Calculated properties

DFT (r2SCAN) gives an In atom (neighbours O at 2.16, 2.19, 2.20, 2.21 and 2.24 Å; H at 1.89 Å; nearest metal Ga at 3.09 Å; 1.89 Å from the defect) at interstitial H (charge -1; as H on metal; nearest metals In at 1.9 Å, In at 2.0 Å, Ga at 2.7 Å, Ga at 2.8 Å and Zn at 3.0 Å) in amorphous InGaZnO4 generated with a cooling rate of 3 K/ps (remark: such values missed their lab check, which had only other elements; a learned potential made the glass; usually not the lowest form at this charge) a quadrupole coupling C_Q of ¹¹⁵In of -194 MHz and a field-gradient asymmetry η of 0.56.